With PBEsol, we obtain for ordered Sn0.2Si0.3Ge0.5 (Cm) (+2.4% biaxial strain in (100), no Poisson relaxation) (remark: doubtful) an electronic density of states near the Fermi level (within about 0.2 eV) of 0.028 states/eV per atom. With r2SCAN, we obtain for Pd2Pt3 (I4/mmm) an electronic density of states near the Fermi level (within about 0.2 eV) of 1.873 states/eV per atom.